Simulation summary

[r2SCAN+rVV10] RbPdSn₃ (P6₃/mmc): density = 6.87 g/cc, E_coh per atom = 3.36 eV/atom, DOS at EF = 0.39 per eV per atom
[r2SCAN+rVV10] RbLiSe (P4/nmm): net spin moment = 0.00 μ_B/atom
[HSE06 hybrid DFT] HfSnS₃ (Pnma): calculated Eg = 1.67 eV
[r2SCAN meta-GGA] ErPt2Sn (P63/mmc) (remark: 4f moments left out): net spin moment = 0.00 μ_B/atom
[r2SCAN meta-GGA] Rh3Sn (I4/mmm): net spin moment = 0.22 μ_B/atom
[r2SCAN meta-GGA] YPdZn₂ (Cmcm): mean atomic volume = 18.1 Å3/atom
[r2SCAN meta-GGA] RaV₂H₆ (Fd3̄m): mean atomic volume = 11.2 Å3/atom
[r2SCANh] lutetium tantalate (P4/nbm): calculated minimum direct band gap = 3.04 eV, density = 10.77 g/cc, ΔE vs. competing phases = 233 meV/atom [observed: LuTaO4 (phase not stated): density = 9.75 g/cm³]
[r2SCAN meta-GGA] C15 titanium diberyllide: bulk modulus B0 = 128 GPa
[HSE06 hybrid DFT] ZnBe₂N₂ (I4/mmm): heat of formation = -0.71 eV/atom
[r2SCAN+rVV10] NaGd₄As₃S₂ (R3̄m): mean atomic volume = 24.4 Å3/atom
[r2SCAN meta-GGA] KURuO₆ (F4̄3m): density = 6.10 g/cc, E_coh per atom = 5.50 eV/atom
[r2SCAN meta-GGA] BaBiCuS₃ (P4/nmm): net spin moment = 0.00 μ_B/atom
[r2SCAN meta-GGA] thallium hexafluoroarsenate (R3̄m): density = 5.25 g/cc, ΔE vs. competing phases = -173 meV/atom, E_coh per atom = 3.61 eV/atom
[HSE06 hybrid DFT] TlCoMn₃O₈ (P3̄m1): calculated Eg = 3.19 eV
[r2SCAN+rVV10] cubic antiperovskite Ba₃BiN: density = 6.30 g/cc, ΔE vs. competing phases = 62 meV/atom, E_coh per atom = 3.83 eV/atom